We ran HSE06 ΔSCF on r²SCAN+rVV10 geometries on an N atom (in CH5AlN; bonded to 2 H and Al; accepting an H bond from O) of the adsorbed product of the step O-AlMe2* + NH3 → O-AlMe(NH2)* + CH4 (earlier: AlMe3 monomer binds at O-H and loses Me as CH4) on SiO2(101) (α-cristobalite, single SiOH: 4.9 nm⁻²) (at a coverage of 0.61/nm²) (remark: its lab check passed, but had no case like this; the product may have lower forms) and found that its BE(N 1s) relative to E_vac of the surface prior to adsorption (single-line experimental calibration) is 403.97 eV.